{"formula": "wurtzite GaN", "sg": "#186", "case": "antimony dopant on a nitrogen site (Sb_N), net spin 2 μB at charge +2 and 1 μB at charge +1", "xc": "DD-r2SCAN", "remark": "the spin is unsure; such barriers missed their lab check, and real ones can be far lower", "Marcus activation energy for hole capture by the defect in charge state +1 [eV]": 0.03}
{"formula": "gas-phase reaction NbEt5 + NH3 → NbEt4(NH2) + C2H6", "xc": "CCSD(T)//PBE0-D3(BJ)", "remark": "not checked against measurements; the barrier from the reactants' complex may be much higher", "enthalpy of activation, ΔH‡, at T = 298 K for a single step, with separated reactants as the zero of enthalpy [kJ mol⁻¹]": 51.9}
{"formula": "the reaction Ni(tmeda)Cl* → Ni(tmeda)* + Cl* on Al/Ni-terminated NiAl(110)", "case": "tmeda: tetramethylethylenediamine", "xc": "rev-vdW-DF2", "remark": "this method missed its lab check; no saddle, as the path falls straight to the products", "ΔE_max of the proposed path vs. adsorbed reactant [eV]": 0.16}
{"formula": "wurtzite AlN with Be on 12.5% of the cation sites and Ti on 12.5% of the cation sites", "case": "stress-free, one quasi-random Al36Be6Ti6N48 cell, single domain", "xc": "PBEsol", "remark": "not checked against measurements", "piezoelectric constant e33 [C/m2]": 2.33, "piezoelectric constant e31 [C/m2]": -0.63, "piezoelectric constant e15 [C/m2]": -0.22, "thin-film piezoelectric stress constant e31,f (clamped) [C/m2]": -1.74}
{"formula": "O-site vacancy in amorphous quaternary In–Ga–Zn–O, In:Ga:Zn = 1:1:2", "case": "162-atom sample no. 8, Fermi level at the conduction band minimum, against ½O2", "xc": "DD-PBE0", "remark": "a learned potential made the glass; not checked against measurements; corrected for the glass's own relaxation", "E_form,min + E_mig (long-range), charge +2 [eV]": 4.44}
{"formula": "non-crystalline SiCN hydrogenated to 39 at.% H (cell formula Si36N22C28H54)", "case": "reaction Si-N + H2 → Si-H + H-N of one molecule with one Si-N bond, at one 1.78 Å bond picked as typical, with the attacked Si bonded to 3 N and 1 C, and the leaving N to 3 Si at angles of 120° and 125° to the bond, before the molecule comes", "xc": "r2SCAN+rVV10", "remark": "the glass is a bond-switching model", "net atomic charge on the attacked Si (Bader) [e]": 3.02, "Bader charge q(N) of the leaving atom [e]": -2.29}
{"formula": "c-Si", "case": "silicon–germanium defect pair (Si_i–Ge_Si), charge -1, spin 1/2, about Cs symmetry, nucleus: Ge with 4 Si at 2.34 to 2.53 Å, part of the defect and with the most spin", "xc": "HSE06", "remark": "probably depends on the cell's size; sensitive to the k-mesh; the isotropic part lacks core polarization", "smallest-magnitude principal value of the ⁷³Ge hyperfine tensor [MHz]": 7.61, "⁷³Ge principal hyperfine coupling constant of intermediate magnitude [MHz]": 7.81, "⁷³Ge A-tensor eigenvalue of largest magnitude [MHz]": -14.0}
{"formula": "polar o-HfO2 with 3.12% of the cations replaced by Si", "case": "stress-free, one quasi-random Hf31SiO64 cell", "xc": "LDA", "remark": "not checked against measurements", "Hill-averaged bulk modulus [GPa]": 225, "Hill-averaged shear modulus [GPa]": 112}
{"formula": "the gas-phase dissociation InCl2(NMe3)⁺ → InCl2 + NMe3⁺", "xc": "ωB97M-V//ωB97X-D3(BJ)", "remark": "not checked against measurements", "dissociation energy at 0 K [eV]": 2.18}
{"formula": "amorphous oxide with a metal composition of In:Ga:Zn = 2:1:1", "case": "O atom (bonded to 2 In and 2 Zn; 3.21 Å from the defect) at interstitial H (charge +1; as a hydroxyl; nearest metals Ga at 2.4 Å, In at 2.5 Å, Zn at 2.6 Å, In at 2.6 Å and Zn at 3.0 Å)", "xc": "r2SCAN", "remark": "such values missed their lab check; a learned potential made the glass", "oxygen-17 quadrupolar coupling C_Q [MHz]": -1.04, "quadrupole asymmetry parameter η": 0.87}
{"formula": "W", "sg": "Im-3m", "case": "interstitial B, most stable site, B next to 6 W, B taken from B2H6 with release of H2", "xc": "r2SCAN+rVV10 on rescaled r2SCAN geometries", "remark": "the same calculation in r2SCAN missed its lab check on heats of solution", "energy of solution ΔE_sol (ZPE not included) [eV]": 2.32, "E_sol incl. r2SCAN ZPE [eV]": 2.02}
{"formula": "V_O with added S near the a-Al2O3/a-InGaZnO4 interface", "case": "0.7 Å into the amorphous InGaZnO4 from interface 2", "xc": "r2SCAN", "remark": "one site in one model; shallow levels aren't counted; includes a wider rearrangement of the stack", "equilibrium trap charge state with E_F at E_v of a-InGaZnO4 [e]": 4, "thermodynamically stable charge state for E_F at the a-InGaZnO4 CBM [e]": 0.00}
{"formula": "gas-phase reaction Cd(OiPr)2 → Cd(OH)(OiPr) + propene", "xc": "PBE0-D3(BJ)", "remark": "not checked against measurements", "ΔH‡_298K for a single step [kJ mol⁻¹]": 236.7, "one-step activation entropy at 298 K and 1 bar [J/(mol K)]": 14}
{"formula": "an O vacancy holding one H in amorphous In2O3", "case": "charge +1, with H bonded to In at 1.83 Å, In at 2.13 Å, In at 2.39 Å, and 2.76 Å from the nearest O", "xc": "r2SCAN", "remark": "a learned potential made the glass; this method's wavenumbers just missed their lab check", "top harmonic frequency among the H vibrations [1/cm]": 1372, "Bader net charge on hydrogen [e]": -0.45}
{"formula": "Si2N2O", "sg": "Cmc21", "case": "F on O's site next to a vacancy of N, charge -1, spin 1/2, about C1 symmetry, nucleus: Si with 1 F at 1.68 Å, 2 N at 1.82 Å and 1 Si at 2.51 Å, with the most spin", "xc": "PBEsol on HSE06 geometries", "net spin within the atom's Voronoi cell [electrons]": 0.279}
{"formula": "H_i defect in amorphous In-Ga-Zn oxide, cation ratio In:Ga:Zn = 4:1:1", "case": "174-atom sample no. 1, Fermi level at the conduction band minimum, against ½H2", "xc": "HISS", "remark": "a learned potential made the glass; the activation energy is too high, to judge by measurements", "E_form,min + E_mig (long-range), charge +1 [eV]": 0.45}